Cs23AlTh12Se36 in Cm, no. 8 by HSEsol -> ΔE_f -1.71 eV atom⁻¹
MgFeSi2N4 in Pc by r2SCAN -> G-modulus 106 GPa, Young's modulus 271 GPa
NiGe2 in Cmcm by r2SCAN -> ΔE_f 0.07 eV atom⁻¹
Zr2Ni2Cu5 in C2/m by PBEsol -> magnetic moment per atom 0.00 Bohr magnetons per atom
Tc3Co in P63/mmc, (0001) surface by RPBE -> RPBE ΔE_ads(*N) -0.96 eV
ordered Rh2Cd0.5Zn0.5Te in I4/mmm, no. 139 by r2SCAN -> ΔE_f -0.24 eV atom⁻¹
wadeite-type Rb2SnSi3O9 by r2SCAN -> ε_∞ (r2SCAN) 2.67
Li2UW2O10 in P-1, no. 2 by r2SCAN -> ρ_calc 5.84 g cm⁻³, ΔE vs. competing phases 10 meV atom⁻¹, cohesive energy of the solid 6.14 eV atom⁻¹
ilmenite-type MgSnO3 in R-3, (0001) surface by r2SCAN -> ionization potential (semilocal DFT) 6.22 eV, electron affinity at the semilocal level 2.69 eV
ordered Mg0.5Zn0.5BeTe2 in Pc, no. 7 by r2SCAN -> ρ_calc 4.82 g cm⁻³, ΔE vs. competing phases 30 meV atom⁻¹, cohesive energy of the solid 3.09 eV atom⁻¹
Hf3O3N2 in Cmcm by r2SCAN -> G-modulus 83 GPa, Young's modulus 218 GPa
LiSr4BiTe3 in Pbcm by DD-RSH-CAM with spin-orbit coupling -> theoretical minimum direct energy gap less the fundamental gap with the dielectric-dependent range-separated hybrid DD-RSH-CAM 0.00 eV
ordered ZrNbSi2SbSe0.75S0.25 in P4mm, no. 99 by r2SCAN -> G-modulus 86 GPa, Young's modulus 208 GPa
Li13InNb14O28 (10-10) in P-3, no. 147 by r2SCAN (remark: may be polar) -> E_surf 1.76 J/m2
ErMgPd in P-62m, no. 189 by r2SCAN (remark: 4f levels left out) -> theoretical bandgap energy 0.00 eV
NH4Cd2F5 in Pmmn, no. 59 by r2SCAN+rVV10 -> ρ_calc 4.62 g cm⁻³, cohesive energy of the solid 3.48 eV atom⁻¹
ordered TiOs2Sn0.5Ge0.5 in P4/mmm, no. 123 by r2SCAN -> bulk modulus 265 GPa
LaGeBO5 in P31 by HSE06 -> theoretical bandgap energy 6.09 eV
La7Mg5Hf3TaO24 (010) in P1, no. 1 by r2SCAN -> E_surf 1.28 J/m2
Ga2O3 in Pnma, no. 62 by r2SCAN+rVV10 -> G-modulus 81 GPa, Young's modulus 213 GPa [experimental value: Ga2O3 (β, C2/m): shear modulus 88 GPa (298 K, Voigt average of measured single-crystal stiffnesses), Young's modulus 261 GPa (single crystal, thin suspended crystal, nanomechanical resonator)]
Mg6ZrO8 in Fm-3m by HSE06 -> theoretical minimum direct energy gap 6.27 eV
LiHf2ZrOs2Ir3Al2Si in Imm2, no. 44 by r2SCAN -> ΔE_f -0.82 eV atom⁻¹
Ba2CoSbO6 in Amm2, no. 38 by r2SCAN+U -> bulk modulus 125 GPa
α-InCl in P213 by r2SCAN+rVV10 -> ρ_calc 4.45 g cm⁻³, ΔE vs. competing phases 3 meV atom⁻¹, cohesive energy of the solid 2.99 eV atom⁻¹ [experimental value: density 4.24 g/cm³ (β (yellow, cubic)), cohesive energy 2.95 eV per atom]
CaNi7Pt56 in Fm-3m, no. 225 by r2SCAN -> ΔE_f -0.08 eV atom⁻¹
In19As14Te7 in P31m by r2SCAN -> ΔE_f -0.37 eV atom⁻¹
Li3ScAl2C3 (301) in Imm2, no. 44 by r2SCAN (remark: may be polar) -> E_surf 1.52 J/m2
Sc5As4Te in Immm, no. 71 by r2SCAN -> ΔE_f -1.55 eV atom⁻¹
chalcopyrite CuGaTe2 by an optimally tuned hybrid with spin-orbit coupling -> theoretical bandgap energy 1.25 eV [experimental value: band gap 1.23 eV (chalcopyrite)]
LaNiGe in I41md by r2SCAN -> ΔE_f -0.77 eV atom⁻¹
Ba3Pd8Hg in R3m, (10-11) surface by r2SCAN -> E_surf 0.92 J/m2
Rh2NbAl in Fm-3m, no. 225 by r2SCAN -> largest local moment 0.39 μ_B, J_s 0.21 T, modulus of the electron spin polarization P(E_F) 18 %, energy gain of the FM state over the most stable alternative spin configuration 5 meV per magnetic atom